Simulation summary

1. GaSCl in Pnnm, orthorhombic: r2SCAN+D4 electron effective mass 0.42 m0
2. Pb2MgWO6 in R3, rhombohedral: r2SCAN electron effective mass 1.42 m0
3. KSnSb in P63mc, hexagonal: r2SCAN electron effective mass 0.18 m0
4. Hg2AsBr in Pmma, orthorhombic: r2SCAN+D4 electron effective mass 0.11 m0
5. K2MgTa2O7 in R-3m, rhombohedral: r2SCAN electron effective mass 0.65 m0
6. B4SeS3 in R-3m, rhombohedral: r2SCAN+rVV10 electron effective mass 0.47 m0
7. SiSbH in Cmc21, orthorhombic: r2SCAN electron effective mass 0.28 m0
8. Li2BiO2(OH) in P21/m, monoclinic: r2SCAN+D4 electron effective mass 0.49 m0
9. Ba3LaP3 in R3c: r2SCAN+rVV10 electron effective mass 0.67 m0
10. Ba16Re6O37 in C2/m, monoclinic: r2SCAN electron effective mass 1.33 m0
11. LiYCu4Te4 in P2/m, monoclinic: r2SCAN+rVV10 electron effective mass 0.43 m0
12. In6Te2Se7 in Cm: r2SCAN+rVV10 electron effective mass 0.13 m0
13. Zn2GeSiAs4 in I-4: r2SCAN+rVV10 electron effective mass 0.20 m0
14. CaIn2O4 in C2/m, monoclinic: r2SCAN electron effective mass 0.34 m0
15. InGa2Se2S in P1, triclinic: r2SCAN+rVV10 electron effective mass 0.17 m0
16. Ga3Sb2As in Cmc21, orthorhombic: r2SCAN+rVV10 electron effective mass 0.13 m0
17. V3OBr6 in C2/m, monoclinic: r2SCAN+rVV10 electron effective mass 32.15 m0
18. AgNO3·H2O in C2, monoclinic: r2SCAN+D4 electron effective mass 1.24 m0
19. TlNbO4 in P2/c, monoclinic: r2SCAN electron effective mass 0.96 m0
20. MgZn2As2 in P-3m1, trigonal: r2SCAN electron effective mass 0.19 m0
21. α-ZrNCl: r2SCAN+rVV10 electron effective mass 0.57 m0
22. SrLaCrS4 in I4mm: r2SCAN+rVV10 electron effective mass 0.48 m0
23. CuHfTaS5 in P21/m, monoclinic: r2SCAN+rVV10 electron effective mass 0.57 m0
24. KNbS2 in P63/mmc, hexagonal, carriers: electrons: HSE06 with spin-orbit coupling where it matters electron effective mass 0.64 m0
25. CaLa2S4 in I-42d, tetragonal: r2SCAN electron effective mass 0.83 m0
26. cubic perovskite BaSiO3: r2SCAN electron effective mass 0.27 m0
27. AgAuI2Cl2 in C2/c, monoclinic: r2SCAN+D4 electron effective mass 1.26 m0
28. TlBa2Ta3O10 in P4/mmm, tetragonal: r2SCAN electron effective mass 0.45 m0
29. HfSn2S6 in P-3m1, trigonal: r2SCAN+rVV10 electron effective mass 0.58 m0
30. CaBi2Sb2O9 in Fmm2, orthorhombic: r2SCAN electron effective mass 0.49 m0
31. Al3PS3 in Pmm2: r2SCAN electron effective mass 0.40 m0
32. CsYZnTe3 in Cmcm, orthorhombic: r2SCAN electron effective mass 0.55 m0